Computed values

When a Ga atom (bonded to 4 O; 3.82 Å from the defect) at interstitial H (charge -1; as a hydroxyl; nearest metals Ga at 2.6 Å, Ga at 2.6 Å, Ga at 2.8 Å, Ga at 2.9 Å and Ga at 3.1 Å) in amorphous Ga2O3 is calculated with LAK on r2SCAN geometries (remark: such values missed their lab check; a learned potential made the glass; metals trap two of the electrons, and in HSE06 such forms are almost never as stable as charge +1; includes a lasting rearrangement of the glass), the ⁷¹Ga quadrupole coupling constant (C_Q) is -3.3 MHz.
When *CH₄ → *CH₃ + *H on Mo(321) predosed with carbon to 5.4 atoms nm⁻² (slab cell with a surface area of 1.11 nm²) is calculated with RPBE//rev-vdW-DF2 (remark: the surface itself rearranges; the layer rearranges into a lower form than its reference; the layer has a lower arrangement that the search missed; counts from the reactant's rearranged layer), the activation energy (Ea) relative to the adsorbed reactant state is 0.42 eV and the ETS − E(separately adsorbed products) is 1.51 eV.
We ran r2SCAN+rVV10 on HfCp2Me2 adsorbed on bare Co(0001) (non-dissociative adsorption, θ = 1.19 nm⁻²) and found that its shortest adsorbate–surface C–Co distance is 2.21 angstrom, its largest adsorption-induced change in Hf-C bond length is 0.145 angstrom and its largest adsorption-induced change in C-H bond length is 0.034 angstrom.
When a H–O defect pair (Hᵢ–Oᵢ) in Si (charge 0, spin 1/2, about Cs symmetry, nucleus: Si with 4 Si at 2.35 to 2.36 Å, 3.51 Å from the atom with the most spin, mean of 2 alike) is calculated with r2SCAN on HSE06 geometries (remark: this charge is never the stable one; probably depends on the cell's size; the isotropic part lacks core polarization), the Si-29 contact hyperfine constant is -23.5 MHz and the ²⁹Si anisotropic HFCC A_aniso (A∥ = A_iso + 2A_aniso) is 1.15 MHz.